r²SCAN-D4//ωB97X-D3(BJ) gives the gas-phase dissociation IrCp(OH2) → Ir(OH2) + Cp (remark: not checked against measurements; includes a large, rough spin-orbit shift; a ground state's spin is unsure) a 0 K bond dissociation energy of 3.46 eV.

rev-vdW-DF2 predicts that Al(CH3)Cl2* → Al(CH3)Cl* + Cl* on Mo(111) has a length of the breaking Al-Cl bond in the transition state of 2.58 Å, a TS imaginary mode frequency with a frozen slab (absolute value) of 52 1/cm, a total net Bader charge of the adsorbed species in the TS geometry of -0.55 e and a zero-point vibrational energy correction to the forward reaction barrier of 0.00 eV.

HSE06+D3(BJ)//r²SCAN+rVV10 gives 2-atom Au cluster on α-SiO2(101) (cristobalite) with a surface F density of 4.9 nm⁻² (adsorption only, no surface reaction) (remark: the same calculation in r2SCAN+rVV10 missed its lab check) an energy of the heaped or upright form less the flat-lying form of -0.06 eV.

DFT-PBEsol gives fcc Rh Σ7 (321)[-111] symmetrical tilt boundary containing H (solute coverage of one atom per 0.81 nm²) (remark: the same calculation in r2SCAN missed its lab check) a segregation energy at the most stable site, relative to an interstitial site in bulk Rh (negative = favorable segregation) of -0.26 eV.

r²SCAN+rVV10 gives H2 adsorbed on amorphous TiO2 with 4.1 OH per nm², carrying the product of O-H* + MoF6 → O-MoF5* + HF (with that O pulled off the surface in the product's settled form) (in-plane cell area 1.46 nm²) (remark: one patch of a glass that a learned potential made; the precursor's own reaction is doubtful; the reference surface relaxed to a lower form) a shortest hydrogen–molybdenum distance, from the molecule to the surface of 3.66 Å and a net Bader charge on the adsorbed molecule of 0.01 e.

DFT-HSE06 predicts that interstitial Al in zinc-blende GaP [F-43m] has a nearest-neighbour distance dNN of Al (neighbour: P), charge +3 of 2.35 Å and a nearest-neighbour distance dNN of Al (neighbour: P), charge -1 of 2.31 Å.

scalar-relativistic PBE0 predicts that a single gas-phase pair of neutral Ca and Ba atoms (lowest-lying state found, central collision (b = 0), energy in the centre-of-mass frame) (remark: not checked against measurements) has a closest-approach distance at 1 eV of 2.701 Å, a closest-approach distance at 3 eV of 2.272 Å, a closest-approach distance at 10 eV of 1.877 Å, a closest-approach distance at 30 eV of 1.534 Å, a closest-approach distance at 100 eV of 1.170 Å and a closest-approach distance at 300 eV of 0.878 Å.

transition-state theory on optB88-vdW//r²SCAN+rVV10 (no better than guessing on published processes) predicts that the initial uptake of trimethylaluminium with no inhibitor on bare TiN(100) versus amorphous SiO2 with 4.1 OH per nm² (precursor at 10 Pa) (remark: r2SCAN+rVV10 missed its lab check on sticking probabilities; first steps on ideal surfaces, not a film's selectivity; one patch of a glass that a learned potential made; the limits are for a further step that takes 1 s or no time; the slab has a lower form; this approach missed its lab check on selectivity; uptake on TiN(100) may be too high) has a lower limit of the base-10 logarithm of the rate of uptake on TiN(100) relative to that on SiO2 at 250 °C of -6.0, a lower limit of the base-10 logarithm of the rate of uptake on TiN(100) relative to that on SiO2 at 350 °C of -6.1, an upper limit of log10 of the uptake rate on TiN(100) over that on SiO2 at 250 °C of 0.0 and an upper limit of log10 of the uptake rate on TiN(100) over that on SiO2 at 350 °C of -3.3.